With PET-OMat-S (machine-learned potential), we obtain for trigonal NbSiC2 (space group P3m1, #156) (remark: without LO-TO splitting) a highest-frequency Γ mode without LO–TO splitting of 772 cm⁻¹. With LDA, we obtain for YMg2 (space group P63/mmc) (remark: without LO-TO splitting) a highest-frequency Γ mode without LO–TO splitting of 332 cm⁻¹.